Simulation summary

Task: estimate the r2SCAN+rVV10 result for BaCaMgSbP (Cmc21).
Answer: electron band mass 0.37 mₑ

Task: estimate the r2SCAN+U result for NaCaUCl6 (P-31c).
Answer: electron band mass 3.60 mₑ

Task: estimate the DFT (r2SCAN) result for Ag2RuF6 (P42/mnm).
Answer: electron band mass 16.00 mₑ

Q: What does DFT (r2SCAN) give for RbTaSi3O9 (P-6c2)?
A: The electron band mass is 3.40 mₑ.

Q: What does r2SCAN+rVV10 give for LaYCl6 (R-3)?
A: The electron band mass is 25.00 mₑ.

Q: What does DFT (r2SCAN) give for Ca2BiSbO6 (R3)?
A: The electron band mass is 0.70 mₑ.

Task: estimate the r2SCAN+rVV10 result for TiNF (Pmmn).
Answer: electron band mass 0.76 mₑ

Q: What does r2SCAN+rVV10 give for C30H24N4 (P-1)?
A: The electron band mass is 4.20 mₑ.

Q: What does r2SCAN+rVV10 give for C8H10O3 (P21)?
A: The electron band mass is 4.90 mₑ.

Task: estimate the r2SCAN+rVV10 result for C7H17NaO10 (P21).
Answer: electron band mass 9.00 mₑ

Q: What does r2SCAN+rVV10 give for C9H10N2O4 (P-1)?
A: The electron band mass is 16.00 mₑ.

Task: estimate the r2SCAN+rVV10 result for SrCuScTeSe2 (Cmcm).
Answer: electron band mass 0.83 mₑ